Calculations on a Ga atom (bonded to 4 O; 3.97 Å from the defect) at interstitial H (charge +1; as a hydroxyl; nearest metals In at 2.5 Å, In at 2.6 Å, Ga at 2.9 Å, In at 3.2 Å and In at 3.5 Å) in amorphous InGaZnO4 of low density (5.53 g/cm³) with LAK on r2SCAN geometries (remark: such values missed their lab check; a learned potential made the glass) yield a gallium-71 quadrupolar coupling C_Q of 14.8 MHz.

With LAK on r2SCAN geometries, we obtain for a Ga atom (bonded to 5 O; 3.53 Å from the defect) at an O vacancy (charge 0; the missing O was bonded to 1 In, 1 Ga and 1 Zn; nearest metals Ga at 1.5 Å, In at 1.8 Å, Zn at 2.5 Å, Ga at 3.3 Å and Ga at 3.5 Å) in amorphous phase of In-Ga-Zn-O with 1:4:1 cation stoichiometry (remark: such values missed their lab check; a learned potential made the glass) a gallium-71 quadrupolar coupling C_Q of -15.3 MHz.

With LAK on r2SCAN geometries, we obtain for a Ga atom (bonded to 4 O; 3.74 Å from the defect) at an O vacancy (charge 0; the missing O was bonded to 1 Ga and 3 Zn; nearest metals Ga at 1.4 Å, Zn at 1.7 Å, Zn at 1.7 Å, Zn at 2.3 Å and Zn at 3.3 Å) in amorphous phase of In-Ga-Zn-O with 1:1:2 cation stoichiometry (remark: such values missed their lab check; a learned potential made the glass) a gallium-71 quadrupolar coupling C_Q of 21.9 MHz.

Calculations on a Ga atom (bonded to 4 O; to 6 O without the defect; 2.98 Å from the defect) at interstitial H (charge -1; as H on metal; nearest metals In at 1.7 Å, In at 2.1 Å, In at 2.9 Å, Ga at 3.0 Å and In at 3.6 Å) in amorphous In-Ga oxide (In:Ga = 3:1) with r2SCAN meta-GGA (remark: such values missed their lab check; a learned potential made the glass; usually not the lowest form at this charge; includes a lasting rearrangement of the glass) yield a gallium-71 quadrupolar coupling C_Q of -25.0 MHz and an EFG asymmetry parameter η of 0.21.

With HSE06 on r2SCAN geometries, we obtain for a Ga atom (bonded to 5 O; 3.90 Å from the defect) at an O vacancy holding one H (charge -1; as H on metal; the missing O was bonded to 3 Ga; nearest metals Ga at 1.6 Å, In at 2.2 Å, Ga at 2.3 Å, Ga at 2.9 Å and Ga at 3.4 Å) in amorphous In-Ga oxide (In:Ga = 1:2) (remark: such values missed their lab check; a learned potential made the glass; metals trap two of the electrons, and in HSE06 such forms are almost never as stable as charge +1) a gallium-71 quadrupolar coupling C_Q of 14.1 MHz.

With LAK on r2SCAN geometries, we obtain for a Ga atom (neighbours O at 1.80, 1.85, 1.85 and 1.86 Å; nearest metal In at 2.98 Å; 3.42 Å from the defect) at an O vacancy (charge +2; the missing O was bonded to 2 Ga and 1 Zn; nearest metals Ga at 1.7 Å, Ga at 2.3 Å, Zn at 2.5 Å, Ga at 3.4 Å and Zn at 3.7 Å) in amorphous In-Ga-Zn oxide (In:Ga:Zn = 2:3:1) (remark: such values missed their lab check; a learned potential made the glass; includes a lasting rearrangement of the glass) a gallium-71 quadrupolar coupling C_Q of -13.1 MHz and an EFG asymmetry parameter η of 0.43.

Calculations on a Ga atom (bonded to 4 O at 1.79 to 1.89 Å) (the higher in coupling of 2 such) in amorphous Ga-Zn oxide (Ga:Zn = 5:1) (defect-free, quenched sample 8) with LAK on r2SCAN geometries (remark: such values missed their lab check; a learned potential made the glass) yield a gallium-71 quadrupolar coupling C_Q of 13.7 MHz.

Calculations on a Ga atom (bonded to 4 O; 3.39 Å from the defect) at an O vacancy holding one H (charge +1; as H on metal; the missing O was bonded to 1 In and 2 Ga; nearest metals Ga at 1.8 Å, In at 2.3 Å, Ga at 3.0 Å, Ga at 3.6 Å and Ga at 3.7 Å) in amorphous In-Ga mixed oxide with a molar In-to-Ga ratio of 1:5 with r2SCAN meta-GGA (remark: such values missed their lab check; a learned potential made the glass; includes a lasting rearrangement of the glass) yield a gallium-71 quadrupolar coupling C_Q of -18.1 MHz and an EFG asymmetry parameter η of 0.57.